Compound; Symmetry; Method; Result
TaWReS6; Cm; r2SCAN+D3(BJ); hole effective mass (harmonic mean over directions) 0.750 m0
AlInCr4C2; P-6m2; DFT (PBEsol); "C33 347.4 GPa; C44 121.7 GPa; νH 0.232; polycrystalline P-wave velocity 7.251 km/s; transverse elastic wave velocity in the polycrystal 4.284 km/s; Debye temperature (elastic) 626.6 K"